Calculated properties

bare W(110), Cl atom (bonded to Al, and to W of the surface) of intact adsorbed AlMe2Cl, coverage 0.88 per nm² by PBEsol ΔSCF on r2SCAN+rVV10 geometries (remark: not checked against measurements; at best metastable, as a reacted form is lower) → core-level Cl 2p3/2 binding-energy shift (relative to Cl bonded to Al in gaseous AlMe2Cl, after adding the adsorbate-free surface's work function) -1.45 eV
ZrB2 [P6/mmm], Sb migration by the vacancy mechanism, on Zr's site, paired with a vacancy of Zr, rich limits set by the pure elements or spontaneous vacancies, ignoring other compounds by optB86b-vdW on r2SCAN geometries (remark: the same calculation in r2SCAN missed its lab check; may not be converged with the cell's size; an upper bound; diffusion in real samples may be far faster) → activation energy for diffusion including vacancy formation in the zirconium-rich limit 9.69 eV, activation energy for diffusion including vacancy formation in the boron-rich limit 6.53 eV
ordered Hf0.5Zr0.5O2 [#7], complex of substitutional lanthanum on the zirconium site and substitutional nitrogen on the oxygen site, polar orthorhombic phase, Hf and Zr in alternate (001) planes, charge +1, spin 1/2, on the O site with 2 Hf and 2 Zr at a mean 2.19 Å, about C1 symmetry, nucleus: O with 1 N at 1.35 Å, 1 Zr at 2.25 Å and 2 Hf at 2.33 to 2.45 Å, 1.35 Å from the atom with the most spin by PBEsol on HSE06 geometries → isotropic ¹⁷O HFCC -10.7 MHz, uniaxial hyperfine constant b of the oxygen-17 nucleus (A∥ = a + 2b) -38.5 MHz, ¹⁷O C_Q -10.4 MHz, atomic spin population (Voronoi partitioning) 0.229 electrons
the reaction WF6* → WF5* + F* on Si-terminated tetragonal WSi2(112) precovered with 14.5 F per nm², 1.24 nm² cell by RPBE//rev-vdW-DF2 (remark: the surface itself rearranges; the layer rearranges into a lower form than its reference; the barrier may be too high, as the path starts above the reactants' lowest state; counts from the reactant's rearranged layer; the top may be too high, as its layer is in a higher form than the reactant's; may include a further rebuilding of the surface; no saddle, and the path may rise further; the reactant is unbound in this method, so this means little) → activation energy along the proposed path, from the adsorbed reactant 1.12 eV
CF2 adsorbed on bare 4H-SiC(11-20), coverage 0.93 per nm², reacted: split into CF (on C and Si) and F (on Si), 1 C-F bond opened by rev-vdW-DF2//r2SCAN+rVV10 (remark: the same calculation in r2SCAN+rVV10 missed its lab check; other products may be lower) → energy of reactive adsorption from the gas phase, negative for exothermic adsorption -4.41 eV
bare TiN(100), ordered monolayer of the phosphonic acid C11H25O4P (R-PO(OH)2 → RPO3H* + ½ H2, R = 11-hydroxyundecyl), 3.2 molecules per nm², 2 per cell by optB88-vdW on rev-vdW-DF2 geometries (remark: this kind of calculation missed its lab check; such changes were mostly too negative; noisy by about 0.05 eV) → change in work function after coating (Δφ) 0.99 eV
As• defect bonded to one each of Al, Ga and In near the Al2O3/In0.5Ga0.5As(001) (As-terminated) interface, 1.0 Å into the In0.5Ga0.5As from interface 2, the lower As-terminated (001) face of In0.5Ga0.5As against Al2O3, total charge -1, reaction: As-H → bare As + H in a nearby bond by HISS + transition-state theory with a kT/h prefactor (remark: one path at one site in one model; the bonds that change differ from those named; not checked against measurements) → log10(k_forward [s⁻¹]), ZPE included, at 125 °C 1.6, log10(k_forward [s⁻¹]), ZPE included, at 400 °C 6.4, zero-point-corrected log10 of the reverse reaction rate in s⁻¹ at 125 °C 2.5, zero-point-corrected log10 of the reverse reaction rate in s⁻¹ at 400 °C 7.0
NbAs [I41md], free-standing 1.73 nm thick (100) film, 10 atomic layers, 300 K, current along [001] by PBEsol + non-self-consistent spin-orbit coupling on rescaled r2SCAN geometries (remark: not checked against measurements; functionals differ widely on its moments; very sensitive to the Fermi level) → G_ball/W 2.34 G₀/nm, Sharvin conductance per unit cross section G_Sh/A 0.105 ×10¹⁵ S/m², ballistic conductance per unit area relative to bulk 5.25, (σ/τ)/(σ/τ)_bulk at equal constant τ 3.75
gaseous MoCl3Br2, name: dibromotrichloromolybdenum by G0W0@ωB97X-D3(BJ)//ωB97X-D3(BJ) (remark: not checked against measurements) → ionization energy of occupied level 7, counted from the highest, degenerate levels grouped 11.4 eV, ionization energy of occupied level 8, counted from the highest, degenerate levels grouped 11.7 eV, ionization energy of occupied level 9, counted from the highest, degenerate levels grouped 12.4 eV, ionization energy of occupied level 10, counted from the highest, degenerate levels grouped 12.9 eV, ionization energy of occupied level 11, counted from the highest, degenerate levels grouped 13.3 eV, ionization energy of occupied level 12, counted from the highest, degenerate levels grouped 13.4 eV
zinc-blende GaAs [F-43m], Tc on Ga's site, in its lowest form at each charge by DD-r2SCAN → one third of the trace of the isotropic elastic dipole tensor, Tr(P)/3, in the +1 charge state with the Fermi energy at the valence-band edge (positive if the defect expands the lattice) 0.5 eV
elementary step O2* → 2O* on the Ir(100) surface by harmonic transition-state theory on r2SCAN+rVV10//rev-vdW-DF2 (remark: the same calculation in rev-vdW-DF2 missed its lab check on barriers; it probably has a faster way to split) → log₁₀ of the forward rate constant k_f (s⁻¹) at 200 °C 11.7, log₁₀ of the forward rate constant k_f (s⁻¹) at 300 °C 11.9, log₁₀ of the forward rate constant k_f (s⁻¹) at 400 °C 12.1, 300 °C reverse rate constant per site at unit coverages, log10(k/s⁻¹) -9.3, log10 of the probability of reaction per surface impingement from the gas at 300 °C 0.0
zinc-blende ZnS(110) covered with one H2S per outermost Zn, of which one third are split into SH and H, reaction S-H* + TiCl4 → S-TiCl3* + HCl (first ligand exchange), 1.22 nm² cell by r2SCAN+rVV10 (remark: the reference surface relaxed to a lower form) → zero-point correction to E_a from the adsorbed state -0.07 eV, difference in zero-point energy between the transition state and the separated reactants -0.05 eV, ZPE shift of the initial-state adsorption energy (before reaction) 0.02 eV, ΔZPE of reaction (separated reactants → separated products) -0.04 eV
ZrSiO4 [I41/amd], La on Zr's site next to La on Zr's site, charge -1, spin 1/2, about Cs symmetry, nucleus: O with 1 Si at 1.60 Å and 2 La at 2.32 to 2.38 Å, 2.9 Å from the atom with the most spin by HSE06 → isotropic ¹⁷O HFCC -11.5 MHz, uniaxial hyperfine constant b of the oxygen-17 nucleus (A∥ = a + 2b) -19.6 MHz, ¹⁷O C_Q 2.52 MHz, quadrupole asymmetry parameter 0.60, atomic spin population (Voronoi partitioning) 0.118 electrons, s-orbital spin population in the atom's PAW sphere 0.002 electrons
amorphous In-Ga-Zn-O (In:Ga:Zn = 2:3:1), Ga atom (bonded to 4 O; 3.51 Å from the defect) at interstitial H (charge +1; as a hydroxyl; nearest metals In at 2.5 Å, In at 2.6 Å, In at 2.8 Å, In at 2.9 Å and Ga at 3.1 Å) by r2SCAN (remark: such values missed their lab check; a learned potential made the glass) → C_Q (e²qQ/h) of ⁷¹Ga 11.7 MHz, η (EFG) 0.53
reaction CoCp(CO)2* → Co(cyclo[CCHCHCHCH])(CO)2* + H* on Si-terminated CoSi2(111) precovered with 6.1 I per nm², 1.49 nm² cell by optB88-vdW//rev-vdW-DF2 (remark: the same calculation in rev-vdW-DF2 missed its lab check on clean surfaces' barriers; the layer rearranges into a higher form than its reference, and a lower one may exist; the search may have missed a lower arrangement of the layer) → activation energy from the adsorbed reactant 2.22 eV, E_TS relative to the gas-phase reactant 1.54 eV
Cu(Zn) Σ11 (332)/[1-10] symmetric tilt grain boundary, fcc Cu host with Zn at the boundary, substituting for Cu 0.6 Å from the boundary plane, one solute atom per 1.20 nm² by r2SCAN (remark: this method missed its lab check) → ΔE_seg (bulk Cu substitutional reference, negative = exothermic segregation) -0.01 eV
amorphous In-Zn-O with In:Zn = 1:2, Zn atom (bonded to 4 O; 1.84 Å from the defect) at an O vacancy (charge +2; the missing O was bonded to 1 In and 3 Zn; nearest metals Zn at 1.8 Å, In at 2.5 Å, Zn at 2.5 Å, Zn at 2.6 Å and In at 3.3 Å) by r2SCAN (remark: such values missed their lab check; a learned potential made the glass; includes a lasting rearrangement of the glass) → C_Q(⁶⁷Zn) 22.6 MHz, η (EFG) 0.78
monoclinic hafnium oxide [#14], complex of substitutional calcium on the hafnium site and substitutional sulfur on the oxygen site, charge +1, spin 1/2, on the O site with 3 Hf at a mean 2.08 Å, about C1 symmetry, nucleus: Ca with 6 O at 2.15 to 2.42 Å and 1 S at 2.68 Å, part of the defect, 2.68 Å from the atom with the most spin by r2SCAN on HSE06 geometries (remark: this charge is never the stable one) → eQV_zz/h for ⁴³Ca -3.36 MHz, atomic spin population (Voronoi partitioning) 0.020 electrons
amorphous In2O3, In atom (bonded to 5 O; to 6 O without the defect; 3.89 Å from the defect) at interstitial H (charge -1; as a hydroxyl; nearest metals In at 2.5 Å, In at 2.6 Å, In at 2.6 Å, In at 2.7 Å and In at 3.0 Å) by HSE06 on r2SCAN geometries (remark: such values missed their lab check, which had only other elements; a learned potential made the glass; it may ionize in a larger cell; metals trap two of the electrons, and in HSE06 such forms are almost never as stable as charge +1; includes a lasting rearrangement of the glass) → quadrupole coupling constant C_Q of ¹¹⁵In 201 MHz
Ar diffusion along the Σ11 (113)[1-10] symmetric tilt grain boundary in fcc Rh by r2SCAN (remark: this method missed its lab check) → segregation energy relative to the most stable site in bulk Rh (negative = favourable) -1.12 eV
gaseous Zr(NH2)4, name: tetraamidozirconium by binary-encounter-Bethe (BEB) theory on G0W0 levels//ωB97X-D3(BJ) (remark: not checked against measurements) → maximum of the total ionization cross section σ_ion(E) for electron collisions 17.2 Å², electron energy at the ionization cross section maximum 74 eV
amorphous In-Ga-Zn-O (In:Ga:Zn = 1:2:1), metal with a share of the trapped electrons at interstitial H (charge -1; with two electrons trapped on metals) by HSE06 ΔSCF on r2SCAN geometries (remark: not checked against measurements; a learned potential made the glass; without the cell's charged background, about 0.2 eV higher per unit of positive charge; some sites may ionize in a larger cell; most sites include a lasting rearrangement of the glass; most sites are probably less stable than at charge +1) → average In 3d binding energy shift of the 9 In atoms coordinated by 3 O, with respect to the In average in the defect-free film -0.38 eV, average In 3d binding energy shift of the 13 In atoms coordinated by 4 O, with respect to the In average in the defect-free film -0.51 eV, average In 3d binding energy shift of the 4 In atoms coordinated by 5 O, with respect to the In average in the defect-free film -0.48 eV
InAlP2 (P-4m2) at a substitutional Cd doping level of 1.4×10²¹/cm³ (12.5% of Al positions), ordered alloy, periodic array of neutral dopants, at the undoped r2SCAN lattice, no spin-orbit coupling by HSE06 on r2SCAN geometries (remark: not checked against measurements) → Fermi level position below the VBM in a rigid-band model of the undoped host with the same number of holes 0.306 eV, g(E_F) of the undoped host in the rigid-band model at equal hole concentration 9e+21 per eV per cm³
amorphous In-Ga-Zn-O (In:Ga:Zn = 1:4:1), H atom (of a hydroxyl; nearest O at 0.981 and 1.96 Å; its O has Ga at 1.84 Å (which has 4 O), Zn at 2.05 Å (4 O)) at interstitial H (charge +1; as a hydroxyl; nearest metals Ga at 2.4 Å, Zn at 2.5 Å, Ga at 3.1 Å, Ga at 3.2 Å and Ga at 3.3 Å) by LAK on r2SCAN geometries (remark: such values missed their lab check, which had only other elements; a learned potential made the glass; includes a lasting rearrangement of the glass) → ²H C_Q 0.245 MHz, η (EFG) 0.11